Crystal, Space group, Theory, Energy of mixing from Ni2CuAgIn2 and Ni2CuAgSn2 in the Amm2 structure [meV/atom]
orthorhombic AgCuInNi₂Sn, Amm2, MACE-MPA-0 (machine-learned potential), -15.09